{"compound": "Pb5SSe4", "space_group": "I4/mmm, no. 139", "system": "(110) in-plane biaxial strain of -0.75%", "method": "GFN1-xTB (tight binding)", "strain energy Es [meV per atom]": 2.754, "mean in-plane normal stress in the tension-positive convention [GPa]": -2.355}
{"compound": "GaAl2In2Y3N8", "space_group": "Cm, no. 8", "system": "-1.2% [100] uniaxial strain", "method": "DFT-PBEsol", "strain energy Es [meV per atom]": 1.501, "axial stress under uniaxial loading (tensile positive) [GPa]": -3.397}
{"compound": "Zn3S2Se", "space_group": "I-4m2, no. 119", "system": "(001) in-plane biaxial strain of -1%", "method": "PET-OMAD-S (machine-learned potential)", "strain energy Es [meV per atom]": 1.094, "mean in-plane normal stress in the tension-positive convention [GPa]": -0.872}
{"compound": "zinc blende germanium carbide", "system": "(001) in-plane biaxial strain of +1%", "method": "MACE-MPA-0 (machine-learned potential)", "strain energy Es [meV per atom]": 2.219, "mean in-plane normal stress in the tension-positive convention [GPa]": 2.858}
{"compound": "YAlO3 (yttrium monoaluminate)", "space_group": "R32, no. 155", "system": "(0001) in-plane biaxial strain of +1%", "method": "DFT-PBEsol", "strain energy Es [meV per atom]": 2.313, "mean in-plane normal stress in the tension-positive convention [GPa]": 3.416}
{"compound": "CdPdHf4", "space_group": "C2/m, no. 12", "system": "uniaxial ε_[010] = -3%, ε⊥ = 0", "method": "SevenNet-l3i5 (machine-learned potential)", "strain energy Es [meV per atom]": 8.851, "axial stress under uniaxial loading (tensile positive) [GPa]": -4.668}
{"compound": "WHfN2", "space_group": "P-6, no. 174", "system": "(0001) in-plane biaxial strain of +1.6%", "method": "SevenNet-l3i5 (machine-learned potential)", "strain energy Es [meV per atom]": 5.605, "mean in-plane normal stress in the tension-positive convention [GPa]": 4.309}
{"compound": "ScAlO3 (scandium orthoaluminate)", "space_group": "Cm, no. 8", "system": "(100)-plane biaxial strain: +1.5%, cell clamped out of plane", "method": "DFT-PBEsol", "strain energy Es [meV per atom]": 4.794, "mean in-plane normal stress in the tension-positive convention [GPa]": 4.927}